When the RuO$_2$ + OH dissociation channel of the isolated RuO$_2$(OH) molecule is calculated with CCSD(T)//ωB97X-D3(BJ) (remark: not checked against measurements; some of this molecule's thresholds have a large triples correction), the bond strength (BDE, 0 K) is 3.30 eV.

When Ba on Hf's site next to N on O's site in monoclinic HfO2 in P21/c (charge +3, at a 3-fold site of O, C1 symmetry, local vibrational mode: the 2nd highest of 2, mainly a stretch of O-N) is calculated with r2SCAN (remark: its lab check passed, but had no case like this), the harmonic ¹⁴N → ¹⁵N isotope shift for the defect N atom is -23.0 cm-1 and the ¹⁶O → ¹⁸O isotope shift of the harmonic frequency for an O atom 1.28 Å from the defect N atom is -25.6 cm-1.

We ran r2SCAN+rVV10 on FC6H4NH2 adsorbed on bare Ru(0001) (1.01 nm² cell) and found that its non-dissociative adsorption energy (negative if bound) is -3.35 eV.

When a vacancy on Ga's site in gallium phosphide (GaP) (q = -3, n$_{def}$ = 1 × 10²⁰ cm⁻³, no scattering by free carriers) is calculated with PBEsol (partly with r2SCAN force constants) + T-matrix and Boltzmann transport (remark: the same calculation in r2SCAN missed its lab check on dopants that give free carriers; the defect's scattering is probably a little low; the change in the bonds probably reaches beyond the atoms calculated; from a small supercell, whose images affect the defect strongly; a lower structure may have been missed; this charge state may not be the stable one), the reduction in lattice thermal conductivity at 300 K is 72 % and the additional thermal resistivity at 300 K is 26 m K/kW.

When an isolated Cu adatom on Mo(110) with 0.25 ML of Cu substituted into the surface layer is calculated with RPBE (remark: the same calculation in r2SCAN+rVV10 missed its lab check on metal adatoms; the added element's arrangement is assumed), the E$_{ads}$ (vs. isolated atom, negative = bound) is -2.921 eV.

When a neutral Al atom interacting with a neutral I atom in vacuum (zero of energy at infinitely separated atoms, lowest electronic state obtained) is calculated with scalar-relativistic PBE0 (remark: not checked against measurements), the interatomic potential energy U(r) at r = 0.25 Å is 7371.9 eV, the interatomic potential energy U(r) at r = 0.3 Å is 4915.8 eV, the interatomic potential energy U(r) at r = 0.35 Å is 3412.6 eV, the interatomic potential energy U(r) at r = 0.4 Å is 2409.3 eV, the interatomic potential energy U(r) at r = 0.45 Å is 1745.0 eV and the interatomic potential energy U(r) at r = 0.5 Å is 1298.3 eV.

We ran HSE06 on r2SCAN geometries on the coherent twin boundary on (111) in GaAs in F-43m (a rotation twin, under 2% compressive biaxial strain in the plane) (remark: not checked against measurements) and found that its planar fault energy is 15.0 mJ/m².

We ran RPBE on Al diffusion along the coincidence interface of Cu(111) with Ta-terminated WC-type TaN(0001) (matched at 4:3 surface cells, rotated by 30°, TaN strained by -0.6% and -0.6%) (remark: the same calculation in r2SCAN missed its lab check; an idealized interface) and found that its energy change on segregation from the lowest-energy site in bulk Cu (negative if energetically favourable) is -0.19 eV.

When C segregant at the N-terminated Rh(111)/TiN(111) coincidence interface (one solute per 1.00 nm² of interface, lattice-matched at 16:13 surface cells with a 13.9° twist, mismatch strain of -0.4% and -0.4% taken up by TiN) is calculated with RPBE (remark: the same calculation in r2SCAN missed its lab check; an idealized interface, with no sites tried inside the TiN), the change in ideal work of separation per segregant atom, Rice-Wang thermodynamic model, segregant on the Rh fracture surface (negative if embrittling) is -0.53 eV.

When a 5-atom Mo cluster on bare TiC(100) (unreacted with the surface) is calculated with PBEsol (remark: the same calculation in r2SCAN+rVV10 missed its lab check), the energy of the heaped or upright form less the flat-lying form is -0.23 eV.

We ran scalar-relativistic LDA on an isolated Al⁰–Al⁰ atom pair (for the lowest-energy unrestricted determinant found) (remark: unlike r2SCAN's) and found that its number of excess majority-spin electrons at a distance of 0.15 Å is 0.00.

We ran r2SCAN on an O atom (bonded to 1 In, 1 Ga and 2 Zn; 3.44 Å from the defect) at an O vacancy holding one H (charge +1; as H on metal; the missing O was bonded to 2 In and 1 Ga; nearest metals Ga at 1.9 Å, In at 2.4 Å, In at 2.9 Å, Zn at 3.3 Å and Zn at 4.0 Å) in reduced-density amorphous InGaZnO$_4$ (ρ = 4.75 g cm⁻³) (remark: not checked against measurements; a learned potential made the glass; without the cell's charged background, about 0.2 eV higher per unit of positive charge; with the core hole its sign may differ) and found that its initial-state chemical shift of the O 1s binding energy from its mean in the defect-free film is 0.20 eV and its defect-induced initial-state shift in the O 1s binding energy of the same atom is 0.33 eV.

When the (100) facet of platinum silicide (PtSi) in Pnma, no. 62 (outer planes as cut: Pt/Pt/Si/Si at depths of 0.0/0.1/1.0/1.9 Å, axes: 5.7 × 3.6 × 6.0 Å) is calculated with RPBE//rev-vdW-DF2 (remark: not checked against measurements), the workfunction is 5.0 eV. Experiment gives PtSi (Pnma) a work function of 5.4 eV (300 K).

When the gas-phase dissociative ionization e⁻ + SiHMe → SiMe⁺ + H + 2 e⁻ is calculated with B2GP-PLYP-D3(BJ)//ωB97X-D3(BJ) (remark: not checked against measurements), the thermochemical onset at 0 K is 10.08 eV.

We ran r2SCAN on a Zn atom (bonded to 4 O; 3.37 Å from the defect) at an O vacancy holding one H (charge +1; as H on metal; the missing O was bonded to 1 In, 1 Ga and 1 Zn; nearest metals Ga at 1.8 Å, In at 2.1 Å, Zn at 2.5 Å, Ga at 2.8 Å and Zn at 3.4 Å) in amorphous oxide with a metal composition of In:Ga:Zn = 1:2:1 (remark: such values missed their lab check; a learned potential made the glass) and found that its ⁶⁷Zn NMR quadrupolar coupling parameter C_Q is -21.7 MHz and its asymmetry parameter η of the electric field gradient tensor is 0.74.

We ran HSE06-D3//r2SCAN+rVV10 on SiH$_2$I$_2$ on clean Ge(100)-p(2×2) with buckled dimers (coverage 0.78 per nm², reacted: split into SiH2I (on Ge) and I (on Ge), 1 I-Si bond opened) (remark: the same calculation in r2SCAN+rVV10 missed its lab check) and found that its reactive adsorption energy relative to the gas-phase molecule (negative = exothermic) is -2.65 eV.